Compound & Symmetry & System & Functional & Closest Se···Sn contact distance among Sn atoms adjacent to Se or to its site before relaxation [Å] & Se–Sn stretching force constant for the nearest Sn among the neighbors of Se and of its initial site [eV/Å²] & d(Se–Sn) for the 2nd–3rd closest Sn neighboring Se or its starting site [Å] & Spring constant for stretching between selenium and each of the 2nd through 3rd closest tin atoms adjacent to it or to its initial position [eV/Å²] & Closest Se···O contact distance among O atoms adjacent to Se or to its site before relaxation [Å] & Se–O stretching force constant for the nearest O among the neighbors of Se and of its initial site [eV/Å²] \\
\hline
rutile SnO2 & P42/mnm & Se on O's site, neutral, Se relaxed off the site & r²SCAN & 2.38 & 15.3 & 2.43 & 12.7 & 2.88 & 3.5 \\